DFT results

We ran r2SCAN with HSE06 band edges on Cl on the S site (ClS) in CuScS2 (P3m1) (site 1a at 0 0 0.62) and found that its (0/+) donor level above the valence band is 1.86 eV and its (0/+) donor level below the conduction band is 0.03 eV.
When C on the Sb site (CSb) in CdAlSbTe (R3m) is calculated with DD-RSH-CAM, the (−/0) acceptor level above the valence band is 0.05 eV and the (−/0) acceptor level below the conduction band is 1.92 eV.